## La3FeBi (R3m), +1% biaxial strain in the (0001) plane
HSE12s+SOC results
average DOS within approximately ±0.2 eV of the Fermi level: 0.670 states/eV per atom
E$_{strain}$: 2.101 meV atom⁻¹
avg. in-plane stress (+ = tension): 1.024 GPa

## chalcopyrite cadmium germanium phosphide, -1% (001) biaxial strain
PBE0 results
remark: without LO-TO splitting
highest Γ-point phonon frequency: 400 cm⁻¹

## CuV2O6 (P-1), +1% uniaxial strain along [001]
DFT (PBEsol) results
magnetization M: 0.11 μB/atom

## trigonal Al$_3$AsSb$_2$ (#156)
DFT-LDA results
polycrystalline transverse sound velocity: 2.798 km s⁻¹
Debye characteristic temperature from elastic data: 311.7 K

## tetragonal ordered Mg$_{0.5}$Hg$_{0.5}$S (#122)
r2SCAN meta-GGA results
calculated density: 4.951 g/cm^3
mean nearest-neighbour (NN) spacing: 2.477 Å
a-axis length: 5.772 Å
lattice constant c: 11.64 Å
mean distance d$_{avg}$ of the 4 nearest atoms from the S site: 2.508 Å

## tetragonal Li$_2$Na$_2$SeTe (#99)
PET-OMat-S (machine-learned potential) results
heat of formation: -0.90 eV per atom

## rhombohedral Cd$_2$S$_3$TeZn$_2$ (#160), -3% (0001) biaxial strain
MACE-MPA-0 (machine-learned potential) results
remark: without LO-TO splitting
highest Γ-point phonon frequency: 309 cm⁻¹

## orthorhombic CaO$_6$Sn$_2$Sr (#38)
MACE-MPA-0 (machine-learned potential) results
polycrystalline transverse sound velocity: 3.307 km s⁻¹
Debye characteristic temperature from elastic data: 464.0 K

## trigonal Ga$_3$PSb$_2$ (#156), 0.5 GPa
r2SCAN meta-GGA results
volume change: -0.808 %

## rhombohedral Bi$_2$GeSe$_4$ (#166), 1.5 GPa
RS-DDH results
calculated band gap E$_g$: 0.47 eV

## monoclinic Al$_4$GeO$_8$ (#12), under uniaxial strain of -2% in the [100] direction
r²SCAN+D3(BJ) results
calculated band gap E$_g$: 4.83 eV

## monoclinic AsCa$_2$Mg$_2$P$_3$Sr$_2$ (#8), +2.25% [001]/[010] shear strain
HSE06 hybrid DFT results
lowest zone-centre optic mode frequency (negative when imaginary): 84.24 cm⁻¹

## Zr3N2 (R-3m), -1.2% uniaxial strain along [1-100]
HSEsol results
calculated band gap E$_g$: 0.00 eV

## ScNiCuZn (F-43m)
HSE06 hybrid DFT results
remark: doubtful: it includes the strain energy of another functional's geometry
heat of formation: -0.32 eV per atom

## monoclinic MoSSe (#11), in the unit cell of ZrSSe
SOGGA results
average DOS within approximately ±0.2 eV of the Fermi level: 0.842 states/eV per atom

## half-Heusler LiZnAs (F-43m)
DFT (PBEsol) results
V/N: 16.9 A^3/atom